First-principles data

crystal  space group  case  functional  result
nevskite (BiSe)  P-3m1  -  r²SCAN+rVV10  density of states at the Fermi energy including spin-orbit interaction 0.05 per eV per atom
AlSiSe3  P-31m  absolute temperature 600 K  r²SCAN+rVV10  phonon thermal conductivity along the a axis 5.3 W m⁻¹ K⁻¹; b-axis lattice thermal conductivity 5.3 W m⁻¹ K⁻¹; lattice thermal conductivity along the c axis 0.86 W m⁻¹ K⁻¹
ZrMo2O8  Pmn21  electrons  r²SCAN + spin-orbit coupling  maximum power factor divided by relaxation time at room temperature 4.0 ×10¹⁰ W/(m K² s); maximum power factor divided by relaxation time at 600 K 9.1 ×10¹⁰ W/(m K² s); maximum power factor divided by relaxation time at 900 K 13 ×10¹⁰ W/(m K² s)
ScSbO4  Cmmm  n-type carriers  HSE06 + spin-orbit coupling  Seebeck coefficient at room temperature and a carrier concentration of 1e+18 cm⁻³ -367 μV K⁻¹; Seebeck coefficient at room temperature and a carrier concentration of 1e+19 cm⁻³ -180 μV K⁻¹; Seebeck coefficient at room temperature and a carrier concentration of 1e+20 cm⁻³ -54 μV K⁻¹